Calculated properties

According to SevenNet-l3i5 (machine-learned potential), Hf2ZrNbN4 (Pmmm) has a lowest optical phonon at the zone centre (negative if imaginary) of 85.60 cm⁻¹.
At the HSE level, LaCoIn5 (P4/mmm) (remark: without LO-TO splitting) shows a top optical phonon of 183 cm-1.